Calculated properties

[r2SCAN+rVV10] trigonal Ba(SH)2 (barium hydrogen sulfide) (No. 164): electron mass (in the ab plane) = 0.70 m_e, electron mass (along c) = 0.59 m_e
[r2SCAN+rVV10] monoclinic Rb2SmPuTe4 (No. 10): electron mass (along b) = 5.6 m_e, electron mass (at 2° from a) = 14 m_e
[r2SCAN+rVV10] triclinic C17H12Cl2FeO (No. 2): electron mass (at 18° from the normal to the bc plane) = 15 m_e, electron mass (at 18° from c) = 28 m_e
[r2SCAN] orthorhombic Ag2HfS3 (No. 64): electron mass (along a) = 0.59 m_e, electron mass (along b) = 0.86 m_e, electron mass (along c) = 2.0 m_e
[r2SCAN+U] monoclinic MnS3O9 (No. 9): electron mass (along c) = 5.7 m_e, electron mass (normal to the bc plane) = 47 m_e
[r2SCAN] monoclinic RbV2IO8 (No. 12): electron mass (along b) = 0.63 m_e, electron mass (along a) = 0.97 m_e, electron mass (normal to the ab plane) = 36 m_e
[r2SCAN+rVV10] monoclinic C12H8N4S (No. 15): electron mass (along c) = 2.9 m_e, electron mass (along b) = 22 m_e
[r2SCAN+rVV10] triclinic C18H4Cl4N4S4 (No. 2): electron mass (at 5° from [011]) = 0.62 m_e, electron mass (at 23° from [01−1]) = 3.6 m_e